Calculated properties

| compound | case | theory | remark | areal energy barrier for the whole domain wall to move by one step, oxygen not leaving its cation tetrahedron [mJ/m²] |
|---|---|---|---|---|
| (010)-oriented 180° domain boundary in polar orthorhombic Hf₀.₅Zr₀.₅O₂, space group Pca2_1 | with the tetragonal pattern kept and the polar layers in register, cations ordered in planes that alternate along c, at -2% biaxial strain across the polar axis | LDA on r²SCAN+rVV10 geometries | not checked against measurements; may be far too low, as this method favours a form midway through the step | 68.7 |